Simulation summary

Q: What does r²SCAN with HSE06 band edges give for Ag3Sb on Si(001) (remark: this method failed its lab check)?
A: The electron Schottky barrier is 0.58 eV and the hole Schottky barrier is 0.54 eV.

Task: estimate the r²SCAN+rVV10 result for Pd (001) on SrF2 (111) (fluorite structure) (remark: this method failed a lab check: a work of adhesion's change between two substrates).
Answer: work of separation 0.61 J/m^2, work of adhesion (capped at twice the metal surface energy) 0.61 J/m^2 and equilibrium wetting angle θeq 135 deg